Computed values

At the PBE0-D3(BJ)//ωB97X-D3(BJ) level, the gas-phase ion-pair formation e⁻ + Ni(NMe2)2 → Ni(NMe2)⁻ + NMe2⁺ (rearranged) + e⁻ (remark: not checked against measurements; a ground state's spin is unsure) shows a thermodynamic energy threshold E_thr at 0 K of 7.90 eV.

According to CCSD(T)//ωB97X-D3(BJ), the gas-phase ion-pair formation e⁻ + BMe2(CH2tBu) → BMe(CH2tBu)⁺ + CH3⁻ + e⁻ (remark: not checked against measurements) has a thermodynamic energy threshold E_thr at 0 K of 10.05 eV.

At the ωB97M-V//ωB97X-D3(BJ) level, the gas-phase dissociative ionization e⁻ + CrCpF → CrF + Cp⁺ + 2 e⁻ (remark: not checked against measurements) shows a thermodynamic energy threshold E_thr at 0 K of 11.53 eV.

According to CCSD(T)//ωB97X-D3(BJ), the electron-attachment-induced fragmentation of vapor-phase WCl₅(OH) into WCl₄(OH)⁻ and neutral Cl (remark: not checked against measurements; a large triples correction) has a thermodynamic energy threshold E_thr at 0 K of -1.14 eV.

At the PBE0-D3(BJ)//ωB97X-D3(BJ) level, the gas-phase dissociative ionization e⁻ + BMe2(hfac) → BMe(hfac)⁺ + CH3 + 2 e⁻ (hfac: hexafluoroacetylacetonato) (remark: not checked against measurements) shows a thermodynamic energy threshold E_thr at 0 K of 9.20 eV.

At the ωB97M-V//ωB97X-D3(BJ) level, the gas-phase dissociative electron attachment e⁻ + SeMePh → SeMe⁻ + Ph (remark: not checked against measurements) shows a thermodynamic energy threshold E_thr at 0 K of 1.45 eV.

According to ωB97M-V//ωB97X-D3(BJ), the gas-phase ion-pair formation e⁻ + LaCl2(OEt) → LaCl(OEt)⁺ + Cl⁻ + e⁻ (remark: not checked against measurements) has a thermodynamic energy threshold E_thr at 0 K of 6.99 eV.

At the r2SCAN-D4//ωB97X-D3(BJ) level, the gas-phase dissociative ionization e⁻ + Mo(CO)5(NMe3) → Mo(CO)5 + NMe3⁺ + 2 e⁻ (remark: not checked against measurements) shows a thermodynamic energy threshold E_thr at 0 K of 8.79 eV.

According to B2GP-PLYP-D3(BJ)//ωB97X-D3(BJ), the gas-phase dissociative electron attachment e⁻ + Y(NHMe)3 → Y(NHMe)2⁻ + NHMe (remark: not checked against measurements) has a thermodynamic energy threshold E_thr at 0 K of 3.05 eV.

According to B2GP-PLYP-D3(BJ)//ωB97X-D3(BJ), the gas-phase ion-pair formation e⁻ + Se(NEt2)(OH) → Se(NEt2)⁺ + OH⁻ + e⁻ (remark: not checked against measurements) has a thermodynamic energy threshold E_thr at 0 K of 8.17 eV.

At the CCSD(T)//ωB97X-D3(BJ) level, the gas-phase dissociative electron attachment e⁻ + SbCl2(NEt2) → SbCl2 + NEt2⁻ (remark: not checked against measurements) shows a thermodynamic energy threshold E_thr at 0 K of 1.74 eV.

According to CCSD(T)//ωB97X-D3(BJ), the RhCl(CO)₂⁻ + CO⁺ ion-pair channel of gas-phase RhCl(CO)₃ under electron impact (remark: not checked against measurements) has a thermodynamic energy threshold E_thr at 0 K of 13.03 eV.

At the CCSD(T)//ωB97X-D3(BJ) level, the gas-phase ion-pair formation e⁻ + HfCp(OH)2 → HfCp(OH)⁺ + OH⁻ + e⁻ (remark: not checked against measurements) shows a thermodynamic energy threshold E_thr at 0 K of 9.85 eV.

According to B2GP-PLYP-D3(BJ)//ωB97X-D3(BJ), the gas-phase dissociative electron attachment e⁻ + Pt(CO)2(PMe3) → Pt(CO)2⁻ + PMe3 (remark: not checked against measurements) has a thermodynamic energy threshold E_thr at 0 K of 0.68 eV.

According to ωB97M-V//ωB97X-D3(BJ), the gas-phase dissociative electron attachment e⁻ + Si(OMe)3(acac) → Si(OMe)2(acac)⁻ (rearranged) + OCH3 (acac: acetylacetonato) (remark: not checked against measurements) has a thermodynamic energy threshold E_thr at 0 K of 2.54 eV.

According to PBE0-D3(BJ)//ωB97X-D3(BJ), the gas-phase dissociative ionization e⁻ + SiF2(NMe2) → SiF2 + NMe2⁺ (rearranged) + 2 e⁻ (remark: not checked against measurements) has a thermodynamic energy threshold E_thr at 0 K of 8.01 eV.

At the B2GP-PLYP-D3(BJ)//ωB97X-D3(BJ) level, the gas-phase dissociative ionization e⁻ + Te(OiPr)2 → Te(OiPr)⁺ + OiPr + 2 e⁻ (remark: not checked against measurements) shows a thermodynamic energy threshold E_thr at 0 K of 10.45 eV.

At the PBE0-D3(BJ)//ωB97X-D3(BJ) level, the gas-phase dissociative electron attachment e⁻ + W(CO)4(NCMe) → W(CO)4⁻ + MeCN (NCMe: acetonitrile) (remark: not checked against measurements) shows a thermodynamic energy threshold E_thr at 0 K of -0.35 eV.

According to B2GP-PLYP-D3(BJ)//ωB97X-D3(BJ), the gas-phase ion-pair formation e⁻ + Hf(OMe)3(OSiMe3) → Hf(OMe)2(OSiMe3)⁺ (rearranged) + OCH3⁻ + e⁻ (remark: not checked against measurements) has a thermodynamic energy threshold E_thr at 0 K of 9.24 eV.

According to PBE0-D3(BJ)//ωB97X-D3(BJ), dissociative electron attachment to gas-phase Fe(CO)₃(PF₃) forming PF₃⁻ and Fe(CO)₃ (remark: not checked against measurements; a ground state's spin is unsure) has a thermodynamic energy threshold E_thr at 0 K of 1.58 eV.

According to r2SCAN-D4//ωB97X-D3(BJ), the gas-phase dissociative ionization e⁻ + BCpMe2 → BMe2 + Cp⁺ + 2 e⁻ (remark: not checked against measurements) has a thermodynamic energy threshold E_thr at 0 K of 11.57 eV.

According to B2GP-PLYP-D3(BJ)//ωB97X-D3(BJ), the gas-phase dissociative ionization e⁻ + Ti(tBu)(OMe)3 → Ti(tBu)(OMe)2⁺ + OCH3 + 2 e⁻ (remark: not checked against measurements) has a thermodynamic energy threshold E_thr at 0 K of 10.42 eV.

At the PBE0-D3(BJ)//ωB97X-D3(BJ) level, the gas-phase dissociative ionization e⁻ + AsMe2(NHtBu) → AsMe(NHtBu) + CH3⁺ + 2 e⁻ (remark: not checked against measurements) shows a thermodynamic energy threshold E_thr at 0 K of 12.52 eV.

According to CCSD(T)//ωB97X-D3(BJ), the gas-phase dissociative ionization e⁻ + Y(NH2)(NMe2)2 → Y(NH2)(NMe2) + NMe2⁺ (rearranged) + 2 e⁻ (remark: not checked against measurements) has a thermodynamic energy threshold E_thr at 0 K of 9.37 eV.

At the CCSD(T)//ωB97X-D3(BJ) level, the gas-phase dissociative ionization e⁻ + Mg(NEt2)(OH) → Mg(NEt2) + OH⁺ + 2 e⁻ (remark: not checked against measurements) shows a thermodynamic energy threshold E_thr at 0 K of 17.74 eV.

At the ωB97M-V//ωB97X-D3(BJ) level, the gas-phase dissociative ionization e⁻ + Si(OMe)3(acac) → Si(OMe)2(acac)⁺ + OCH3 + 2 e⁻ (acac: acetylacetonato) (remark: not checked against measurements) shows a thermodynamic energy threshold E_thr at 0 K of 8.51 eV.

At the ωB97M-V//ωB97X-D3(BJ) level, the gas-phase dissociative electron attachment e⁻ + P(NEtMe)2(OH) → P(NEtMe)(OH) + NEtMe⁻ (remark: not checked against measurements) shows a thermodynamic energy threshold E_thr at 0 K of 2.51 eV.

At the CCSD(T)//ωB97X-D3(BJ) level, the gas-phase ion-pair formation e⁻ + ZrCl3(OEt) → ZrCl2(OEt)⁺ + Cl⁻ + e⁻ (remark: not checked against measurements) shows a thermodynamic energy threshold E_thr at 0 K of 8.55 eV.

According to B2GP-PLYP-D3(BJ)//ωB97X-D3(BJ), the gas-phase dissociative ionization e⁻ + As(NH2)(NHtBu)2 → As(NHtBu)2 + NH2⁺ + 2 e⁻ (remark: not checked against measurements) has a thermodynamic energy threshold E_thr at 0 K of 13.99 eV.

According to B2GP-PLYP-D3(BJ)//ωB97X-D3(BJ), the gas-phase dissociative ionization e⁻ + Pt(CO)3(SMe2) → Pt(CO)2(SMe2)⁺ + CO + 2 e⁻ (remark: not checked against measurements) has a thermodynamic energy threshold E_thr at 0 K of 8.29 eV.

At the PBE0-D3(BJ)//ωB97X-D3(BJ) level, the gas-phase dissociative electron attachment e⁻ + Cr(CO)4(CNMe) → Cr(CO)4 + CNMe⁻ (as loosely held pieces) (CNMe: methyl isocyanide) (remark: not checked against measurements) shows a thermodynamic energy threshold E_thr at 0 K of 2.28 eV.

According to r2SCAN-D4//ωB97X-D3(BJ), the gas-phase dissociative ionization e⁻ + TeMePh → TePh⁺ + CH3 + 2 e⁻ (remark: not checked against measurements) has a thermodynamic energy threshold E_thr at 0 K of 9.79 eV.